Calculated properties

Formula & Symmetry & Case & Theory & Result \\
\hline
antifluorite K$_2$Po(1 1 1) & - & thickness t = 14.3 Å & DFT-PBEsol & surface energy 0.14 J m⁻² \\
Hf$_2$ZrSe$_6$ & C2/m & 2D form, 1 monolayer & DFT (LDA) & IP 5.73 eV \\